Simulation summary

| Formula | Space group | Case | Theory | Remark | Result | experiment |
|---|---|---|---|---|---|---|
| Mg<sub>3</sub>N<sub>2</sub> | P-3m1 | - | DFT (r2SCAN) | - | E<sub>f</sub> -0.79 eV/atom | Mg3N2 (Ia-3): formation enthalpy = -461.8 kJ/mol (298 K) |
| Zr<sub>3</sub>Co<sub>4</sub>Si<sub>4</sub> | Immm | -2.4% isotropic strain within the (001) plane | DFT (r2SCAN) | - | average volume per atom 13.5 Å3/atom | - |
| Pd2NiSn | P4/mmm | - | hybrid DFT (HSE06) | - | E<sub>f</sub> -0.47 eV/atom | - |
| RePdO<sub>4</sub> | P2<sub>1</sub>/c | - | AM05 | - | density of states within about 0.4 eV of the Fermi energy 0.461 states/eV per atom | - |
| ZrO2 | P42/nmc | +2.25% shear strain between [100] and [001] | DFT (r2SCAN) | - | computed E<sub>g</sub>^dir 4.686 eV | ZrO2 (tetragonal, P42/nmc): smallest direct gap = 5.87 eV (film, nanostructure, 5 nm layers in Al2O3 nanolaminate, Al2O3 absorption subtracted, optical transmission and reflection) |
| CuAgPO<sub>3</sub> | Pc | - | HSE12s+SOC | - | conduction-band effective mass 1.46 m₀ | - |
| KMgBiI6 | P312 | +1.5% biaxial strain in the (0001) plane, other dimensions held | hybrid DFT (HSE06) | doubtful | conduction-band effective mass 1.17 m₀ | - |
| ordered AlAs<sub>0.75</sub>Sb<sub>0.25</sub> | R3m | - | hybrid DFT (HSE06) | - | average volume per atom 24.4 Å3/atom | - |